Simulation summary

With optB88-vdW//rev-vdW-DF2, we obtain for the reaction of adsorbed Hf(NH)F to give adsorbed Hf(HF)N on a slab of HfN(100) terminated by Hf/N (remark: the same calculation in rev-vdW-DF2 missed its lab check; probably too high; no saddle, and the path may rise further; a reactant or product has no intact minimum) a proposed-path barrier height above the adsorbed initial state of 3.10 eV. With RPBE//rev-vdW-DF2, we obtain for the reaction cyclo[C(CH3)CH(Si)CHCHCH]* → (MeCp)* + Si* on Sc/Si-terminated ScSi(010) (axes c < a < b) (remark: no saddle, as the path falls straight to the products) a proposed-path barrier height above the adsorbed initial state of 0.16 eV. Calculations on the reaction Ru(C6H6)(chd)* → Ru(chd)* + C6H6* on Ru(10-15) (chd: 1,3-cyclohexadiene) with RPBE//rev-vdW-DF2 (remark: an adsorbate's ring lies on the surface, and has nearly left its metal; no saddle, as the path falls straight to the products; the top lies below the separated reactants or products) yield a proposed-path barrier height above the adsorbed initial state of -0.06 eV.